{"compound": "orthorhombic ordered ScSe₀.₈S₀.₂", "space_group": "Immm, #71", "method": "DFT-r2SCAN", "shortest Sc–S distance [angstrom]": 2.58, "shortest Sc–Se distance [angstrom]": 2.71}
{"compound": "Ba2SrO3", "space_group": "Immm", "method": "DFT-r2SCAN", "shortest Sr–O distance [angstrom]": 2.61, "shortest Ba–O distance [angstrom]": 2.70}
{"compound": "Y2NiGa8", "space_group": "P4/mmm", "method": "DFT-r2SCAN", "shortest Ni–Ga distance [angstrom]": 2.48, "nearest-neighbour spacing d(Ga–Ga) [angstrom]": 2.58, "shortest Y–Ga distance [angstrom]": 2.97}
{"compound": "rhombohedral LuFrPo₂", "space_group": "R-3m, #166", "method": "r2SCAN+rVV10", "shortest Lu–Po distance [angstrom]": 3.13, "shortest Fr–Po distance [angstrom]": 3.89}
{"compound": "trigonal VNpTlBr₆", "space_group": "P-31c, #163", "method": "r2SCAN+U+rVV10", "shortest V–Br distance [angstrom]": 2.66, "shortest Np–Br distance [angstrom]": 2.89, "shortest Tl–Br distance [angstrom]": 3.25}
{"compound": "rhombohedral NiFe₃Si₄", "space_group": "R3, #146", "method": "DFT-r2SCAN", "shortest Fe–Si distance [angstrom]": 2.26, "shortest Ni–Si distance [angstrom]": 2.31}
{"compound": "orthorhombic CrNiRb₂S₄", "space_group": "Fddd, #70", "method": "r2SCAN+rVV10", "shortest Cr–S distance [angstrom]": 2.13, "shortest Ni–S distance [angstrom]": 2.20, "shortest Rb–S distance [angstrom]": 3.31}
{"compound": "monoclinic ZnPtSr₃", "space_group": "P2₁/m, #11", "method": "DFT-r2SCAN", "shortest Pt–Zn distance [angstrom]": 2.55, "shortest Sr–Pt distance [angstrom]": 3.07}
{"compound": "LaAuTeS", "space_group": "R-3m", "method": "r2SCAN+rVV10", "shortest Au–Te distance [angstrom]": 2.70, "shortest La–S distance [angstrom]": 2.83}
{"compound": "monoclinic PaLi₂RbBr₈", "space_group": "C2/m, #12", "method": "r2SCAN+rVV10", "shortest Li–Br distance [angstrom]": 2.43, "shortest Pa–Br distance [angstrom]": 2.70, "shortest Rb–Br distance [angstrom]": 3.26}
{"compound": "monoclinic PuMgF₅", "space_group": "C2/c, #15", "method": "DFT-r2SCAN", "shortest Mg–F distance [angstrom]": 1.94, "shortest Pu–F distance [angstrom]": 2.23}
{"compound": "NiRhPdSn", "space_group": "I-4m2", "method": "DFT-r2SCAN", "shortest Ni–Pd distance [angstrom]": 2.70, "shortest Ni–Rh distance [angstrom]": 2.70, "shortest Rh–Sn distance [angstrom]": 2.70}
{"compound": "rhombohedral CeCaAs₂", "space_group": "R-3m, #166", "method": "r2SCAN+rVV10", "shortest Ce–As distance [angstrom]": 2.91, "shortest Ca–As distance [angstrom]": 3.03}
{"compound": "tetragonal Al₄ZnPt₃Sr₂", "space_group": "P-4m2, #115", "method": "DFT-r2SCAN", "shortest Pt–Al distance [angstrom]": 2.55, "shortest Zn–Al distance [angstrom]": 2.55, "shortest Sr–Al distance [angstrom]": 3.33}
{"compound": "tetragonal CrMo₄W", "space_group": "P4/mmm, #123", "method": "DFT-r2SCAN", "shortest Mo–Cr distance [angstrom]": 2.66, "nearest-neighbour spacing d(Mo–Mo) [angstrom]": 2.71, "shortest W–Mo distance [angstrom]": 2.72}
{"compound": "Ni15PdGe4", "space_group": "P4/mmm", "method": "DFT-r2SCAN", "shortest Ni–Ge distance [angstrom]": 2.47, "nearest-neighbour spacing d(Ni–Ni) [angstrom]": 2.49, "shortest Ni–Pd distance [angstrom]": 2.51}